1. CsBC₄N₄ (C2/c), neutral C vacancy (V(C)), 40-atom simulation cell: mTASK total spin magnetic moment of the cell 2.009 μB, highest spin moment of any atom 1.329 μB
2. (110)-oriented In₂Ag₂AuPd₂ surface (C2/m), 11.3 Å thin film: r2SCAN+D3(BJ)-ATM near-Fermi-level density of states (DOS, window half-width ≈ 0.2 eV) 0.339 states/eV per atom
3. (112̄0)-oriented AgAuMgBa surface (R3m), 9.5 Å thin film: r2SCAN+SOC (remark: doubtful: it includes the strain energy of another functional's geometry) surface formation energy 0.7 J m⁻²
4. In₃La₅O (Fmmm), substitutional Fe impurity at the In site (Fe(In)) (9-fold site), 1/12 substitution: HSE ΔE_sub 4.0 eV
5. (010)-oriented V₂Co₂O₇ surface (C2/m), 4.2 Å thin film: SevenNet-0 (machine-learned potential) surface formation energy 0.6 J m⁻²
6. K2CuVS4 (Fddd), (100) surface, 6.7 Å film: HSE magnetic moment 0.2 Bohr magnetons per atom
7. SiSb2Te4 (R-3m): r2SCAN+rVV10 theoretical electronic band gap 0.2 eV
8. Zn₉CuRu₂ (P4/mmm): v2-sregTM near-Fermi-level density of states (DOS, window half-width ≈ 0.4 eV) 0.409 states/eV per atom
9. (112̄0)-oriented ZnCd₂SSe₂ surface (P3m1), 8.3 Å thin film: GGA-PBEsol CBM depth below vacuum 4.2 eV
10. CaPS₃, substitutional Ge impurity at the P site (Ge(P)) in a sheet, 1/6 substitution: GGA-PBEsol (remark: doubtful: the cell's symmetry or starting geometry may have kept it from a lower structure) VBM depth below vacuum 6.8 eV
11. (112̄0)-oriented Al₄InN₂P₃ surface (R3m), 3.6 Å thin film: r²SCAN VBM depth below vacuum 5.7 eV
12. Nb13W3 (Amm2), neutral W vacancy (next to 7 Nb and 1 W), 32-atom cell, Nb-rich: r²SCAN energy of formation 2.8 eV
13. Ga₅RuSc (P4/mmm): r²SCAN cell parameter a 4.210 Å, cell parameter along the c axis 6.659 Å
14. (100)-oriented Ru₂LaGe₂ surface (I4/mmm), 8.5 Å thin film: HSE near-Fermi-level density of states (DOS, window half-width ≈ 0.2 eV) 0.654 states/eV per atom
15. HgLiFrS₂ (I4̄m2), neutral Li vacancy (V(Li)), 25-atom supercell, referenced to the pure elements: PET-MAD-S 1.6 (machine-learned potential) energy of formation 2.1 eV
16. Li3TaO4 (I-43m): r²SCAN harmonic average of the effective mass of holes over crystal directions 2.178 m₀
17. (112̄0)-oriented CuMgP surface (P6₃mc), 5.9 Å thin film: PET-MAD-S 1.6 (machine-learned potential) (remark: doubtful: the cells may differ in a second way, such as a distortion that only some of them made, so their differences needn't come from the stated change) surface formation energy 0.9 J m⁻²
18. In₃Ti₅ (Cmmm): DFT-LDA near-Fermi-level density of states (DOS, window half-width ≈ 0.4 eV) 1.265 states/eV per atom
19. (001)-oriented VGe surface (P2₁3), 4.8 Å thin film: WC (remark: doubtful: it includes the strain energy of another functional's geometry) surface formation energy 1.7 J m⁻²
20. D0c AlPt₃, substitutional Pb impurity at the Pt site (Pb(Pt)) (site 1 of 2), 1/24 substitution: r2SCAN+SOC (remark: doubtful: it includes the strain energy of another functional's geometry) ΔE_sub 1.5 eV
21. TiZrHfS₃Se₃ (R3): HSE06+D3 photon energy at which the absorption coefficient reaches 10 μm⁻¹ 1.634 eV, reflectance at 589 nm 38.57 %, optical constant n at 589 nm 4.116, 589 nm extinction coefficient 0.793, optical constant n at 193 nm 2.119, 193 nm extinction coefficient 1.514
22. (010)-oriented PdZrGe surface (P2₁/m), 7.9 Å thin film: GGA-PBEsol near-Fermi-level density of states (DOS, window half-width ≈ 0.2 eV) 0.623 states/eV per atom
23. (100)-oriented SnPb₄Te₅ surface (I4/mmm), 4.5 Å thin film: r²SCAN average nearest-neighbor distance 3.022 Å, film thickness measured between the outermost atomic centers 2.478 Å, closest atom–atom distance 2.981 Å
24. (010)-oriented Zn₂AgPd₆ surface (Fmmm), 10.9 Å thin film: SOGGA surface formation energy 2.0 J m⁻²